Calculated properties

When the band of the antisymmetric deformation of CH3 bonded to Si (6 modes per cell) at the reacting site after the step N-H* + SiMe3Cl → N-SiMe3* + HCl on (0001) face of beta-Si₃N₄ carrying 6.0 NH₂ sites and 6.0 NH sites per nm² (A_cell = 1.5 nm²) is calculated with r2SCAN+rVV10 (remark: such values missed their lab check in r2SCAN+rVV10; the product may have lower forms), the intensity-weighted mean harmonic frequency is 1449 1/cm and the ν̃_harm with H replaced by ²H is 1046 1/cm.